Simulation summary

RbCN in Pmmn
functional: r2SCAN
lowest zone-center optical phonon frequency (negative if imaginary): 37.99 1/cm
relative permittivity εr (electronic contribution, averaged over directions): 2.017
orientationally averaged refractive index in the long-wavelength limit: 1.420

Ba2SrPbTe4 in P2/m
functional: LDA (VWN)
computed band gap Eg: 1.82 eV

AlB4N5 in I-4m2, -2.25% biaxial strain in the (001) plane
functional: HSE06
computed minimum direct energy gap: 5.404 eV

AlIn4P3N2 in Cm, monoclinic
functional: PBEsol
bulk modulus: 91 GPa

Al2PtRh in Cmmm, orthorhombic
functional: HSE06
bulk modulus: 210 GPa

ordered In0.4Ga0.4Al0.2P in R3m, rhombohedral
functional: PET-OMAD-S (machine-learned potential)
C44: 31.14 GPa
polycrystalline Poisson's ratio ν (Hill average): 0.289
empirically estimated Vickers hardness: 5.385 GPa
aggregate compressional wave velocity VP: 5.407 km s⁻¹
polycrystalline transverse sound velocity: 2.946 km s⁻¹
Debye temperature (elastic): 347.8 K

Hf2Se3Te in P3m1, -2.25% uniaxial strain along [1-100]
functional: LDA
computed band gap Eg: 0.00 eV

TiPt2Ni in P4/mmm
functional: r2SCAN
V/N: 13.9 Å^3/atom

BN in Fmm2, orthorhombic
functional: AFQMC
cohesive energy per atom: 6.776 eV atom⁻¹
expt.: BN (phase not stated): cohesive energy 1299 kJ/mol, or 6.732 eV per atom (heats of formation)

Cr2Ta3 in I4/mmm, tetragonal
functional: HSE06
electronic density of states near the Fermi level (within about 0.2 eV): 0.909 states/eV per atom

IrBaCl6 in R-3m, rhombohedral
functional: v2-sregTM
net spin moment: 0.12 μB per atom

AgPtSc2 in P4/mmm, tetragonal
functional: HSE06
remark: doubtful
electronic density of states near the Fermi level (within about 0.2 eV): 0.487 states/eV per atom